At the RPBE on r2SCAN geometries level, dissolved Cu in Ni2Al3 (space group P-3m1) (rich limits set by the pure elements or spontaneous vacancies, ignoring other compounds) (remark: the same calculation in r2SCAN missed its lab check) shows an equilibrium activation energy of diffusion by Ni vacancies, from its most stable site (Ni-rich) of 5.02 eV and an equilibrium activation energy of diffusion by Ni vacancies, from its most stable site (Al-rich) of 2.94 eV.

According to optB86b-vdW on r2SCAN geometries, dissolved Bi in Ni2Si (space group Pnma) (rich limits set by the pure elements or spontaneous vacancies, ignoring other compounds) (remark: the same calculation in r2SCAN missed its lab check; this route is in doubt) has an equilibrium activation energy of diffusion by Ni vacancies, from its most stable site (Ni-rich) of 5.30 eV and an equilibrium activation energy of diffusion by Ni vacancies, from its most stable site (Si-rich) of 2.08 eV.